Calculated properties

wurtzite AlN with Ca on 8.33% of the cation sites and Zr on 8.33% of the cation sites, stress-free, one quasi-random Al40Ca4Zr4N48 cell | DFT (LDA) (remark: the same calculation in r2SCAN+rVV10 missed its lab check) | basal-plane high-frequency permittivity ε∞,11, 3 ∥ c 5.04 | ε∞ parallel to c 5.29
wurtzite GaN with 33.3% Lu on the cation sublattice, (0001) epitaxial film, +1% biaxial strain, alloy modeled by one Ga₃₂Lu₁₆N₄₈ SQS | DFT-PBEsol (remark: the same calculation in r2SCAN+rVV10 missed its lab check) | basal-plane high-frequency permittivity ε∞,11, 3 ∥ c 6.38 | ε∞ parallel to c 6.57